Computed values

formula & space group & method & remark & net spin moment [μ_B/atom] \\
\hline
RbTiF5 & R32 & r2SCAN+U & - & 0.00 \\
Na2TeO3 & P63 & r²SCAN & - & 0.00 \\
Ba2Sr5I12 & P-3m1 & r²SCAN & - & 0.00 \\
LiNi$_3$H$_4$ & Pm$\bar{3}$m & r²SCAN & the magnetic order is undecided & 0.02 \\
La$_4$InI$_5$ & C2/m & optB86b-vdW & - & 0.00 \\
vanadyl molybdate (VMoO$_5$) & P4/nmm & GGA-PBE & - & 0.00 \\
Li3TlI4 & I-42m & HSEsol & - & 0.00 \\
ScHfSe$_4$ & P2/m & r2SCAN+rVV10 & - & 0.00 \\
Cr$_7$O$_{12}$ & P$\bar{1}$ & r2SCAN+U & - & 0.95 \\
Li$_3$NbSe$_4$ & P$\bar{4}$3m & r²SCAN & - & 0.00 \\
BiFeO$_4$ & I4$_1$md & r2SCAN+U & - & 0.00 \\
TaBO4 & I41/amd & r²SCAN & - & 0.00 \\